DFT results

Formula, Case, Theory, Remark, "log10 of net reaction events per site per second at 250 °C, disregarding competing reactions", "log10 of net reaction events per site per second at 400 °C, disregarding competing reactions", "log10 of net reaction events per site per second at 550 °C, disregarding competing reactions"
amorphous SiO2 with 4.1 OH/nm², "reaction O-H* + MoF6 → O-MoF5* + HF at a full inhibitor layer of bis(dimethylamino)dimethylsilane (bound by SiMe2(NMe2)2 + H* → SiC4H12N* + C2H7N; 2.1 per nm²), less one molecule per cell,, cell footprint 1.45 nm², gas pressure set to 10 Pa", transition-state theory on rev-vdW-DF2//r²SCAN+rVV10, not checked against measurements; its electronic state is in doubt; one patch of a glass that a learned potential made; the reference layer relaxed to a lower form; the slab has a lower form; with estimated vibrations, -6.4, -4.9, -3.9